When LiMoO4Rb (Cc, #9) is calculated with r2SCAN, the vibrational free energy F_vib at T = 50 K is 65 meV/atom, the vibrational free energy F_vib at T = 100 K is 61 meV/atom, the vibrational free energy F_vib at T = 200 K is 46 meV/atom, the vibrational free energy F_vib at T = 298 K is 23 meV/atom, the vibrational free energy F_vib at T = 600 K is -83 meV/atom and the vibrational free energy F_vib at T = 1000 K is -278 meV/atom.

When Mo2O8PrTl (P4/nnc, #126) is calculated with r2SCAN, the vibrational free energy F_vib at T = 50 K is 63 meV/atom, the vibrational free energy F_vib at T = 100 K is 60 meV/atom, the vibrational free energy F_vib at T = 200 K is 45 meV/atom, the vibrational free energy F_vib at T = 298 K is 22 meV/atom, the vibrational free energy F_vib at T = 600 K is -84 meV/atom and the vibrational free energy F_vib at T = 1000 K is -280 meV/atom.